DFT results

compound; space group; functional; result
TlAg2Np3S8; R3m; HSE06 hybrid DFT; calculated band gap E_g 0.00 eV
V4Rh5In; P4/mmm; r2SCAN meta-GGA; "mean V Bader volume 9.8 Å³; mean Rh Bader volume 17.6 Å³; mean In Bader volume 15.3 Å³"